Calculated properties

| Compound | Space group | Functional | Minimum optical phonon frequency ω$_{min}$ at the Γ point (imaginary modes negative) [cm^-1] |
|---|---|---|---|
| CuO | #186 | PET-OMat-S (machine-learned potential) | 63.39 |